Formula; Space group; Case; Method; Remark; Result
monoclinic Sr3W2O9; C2/c, #15; Nb atom occupying a W lattice site (Nb_W); HSE; -; "(2+/+) level relative to the valence band maximum 0.66 eV; (2+/+) level's depth below the conduction band minimum 3.64 eV; (+/−) level relative to the valence band maximum 0.96 eV; (+/−) level's depth below the conduction band minimum 3.34 eV"
orthorhombic NiBi; Cmcm, #63; (010) surface, Bi-terminated, with Ni beneath; r²SCAN; -; workfunction 4.11 eV
BaSrZn2O2Se2; P3m1; (11-20) surface, ending in BaSrZn2O2Se2 over BaSrZn2O2Se2; r²SCAN; -; "Δz of surface Zn (positive away from the slab center) -0.60 Å; Δz of surface Sr (positive away from the slab center) -0.18 Å; Δz of surface Se (positive away from the slab center) 0.07 Å; Δz of surface Ba (positive away from the slab center) 0.27 Å"
MnAl1−xGax (x = 0.25); P4/mmm, #123; random solid solution; r²SCAN; -; mean abs. μ_spin in Mn spheres 3.24 Bohr magnetons
tetragonal BaMnBiF; P4/nmm, #129; (101) surface, Ba-terminated, with MnF beneath; r²SCAN+rVV10; -; theoretical energy gap at the surface 1.02 eV
monoclinic C9H5N3; P21/c, #14; Si atom occupying a N lattice site (Si_N), Wyckoff 4e, x = 0.38, y = 0.04, z = 0.66; r²SCAN+rVV10 with HSE06 band edges; -; "number of unpaired electrons (q = +1) 0.00; number of unpaired electrons (q = 0) 1"
InGa3As4; P-43m; As vacancy; r²SCAN+rVV10 with HSE06 band edges; -; "ZPL for capture of a valence-band hole (initial charge state 0) 0.54 eV; lattice reorganization energy λ (h⁺ capture, initial q = 0) 0.35 eV; ⟨ħω⟩ (h⁺ capture, initial q = 0) 13 meV; lower bound to the Huang-Rhys S factor for hole capture at a centre in charge state 0 26.3; classical activation barrier to radiationless hole capture at a centre of charge 0 0.03 eV"
monoclinic InGaZnO4; P2/m, #10; Ga–vacancy defect pair (Ga_Zn–Vac_In), alloy with ordered site occupancy; PBE0; "the host may rearrange around Ga_Zn–v_In(+1); Ga_Zn–v_In can rearrange into a lower defect; the host may rearrange around v_In(0)"; E_b for Ga_Zn^+ + Vac_In^0 -> (Ga_Zn-Vac_In)^+ (> 0 is attractive) 0.01 eV
K4OBr2; I4/mmm; (101) surface, ending in half a plane of K over Br, from the bulk band edges; r²SCAN+rVV10; -; E_vac − E_VBM 2.52 eV
cubic CoSbS; P213, #198; (100) surface, SbS-terminated, with Co beneath, from the bulk band edges; r²SCAN; -; conduction band minimum below the vacuum level 4.40 eV
monoclinic NiMnP2O7; C2, #5; (20-1) surface, O-terminated, with O, a half-occupied layer of NiMnP2O2 and O beneath; r²SCAN+U; -; Δz of surface O (positive away from the slab center) -0.15 Å
cubic Li3TlTiS4; P-43m, #215; interstitial S (S_i); r²SCAN+rVV10 with HSE06 band edges; -; "ZPL for capture of a valence-band hole (initial charge state -2) 2.40 eV; lattice reorganization energy λ (h⁺ capture, initial q = -2) 0.57 eV; luminescence peak if a centre of charge -2 captures a hole radiatively 1.83 eV; emission FWHM at 300 K for hole capture in charge state -2 0.42 eV"